Simulation summary

CoFeF5 (P21/c); PBE+U; net spin moment 0.0 μB per atom
hexagonal TiMo3N4 (P-6m2), +1.5% biaxial strain in the (0001) plane; PBEsol; electronic density of states near the Fermi level (within about 0.2 eV) 0.478 states/eV per atom
ZrO2 (P42/nmc); LDA; calculated direct gap Eg,dir 4.000 eV [measured: ZrO2 (tetragonal, P42/nmc): smallest direct gap = 5.87 eV (film, nanostructure, 5 nm layers in Al2O3 nanolaminate, Al2O3 absorption subtracted, optical transmission and reflection)]
orthorhombic Sn3Ge3Pb4 (Imm2); PBE; softest optical mode frequency at q = 0 (negative if unstable) 14.55 1/cm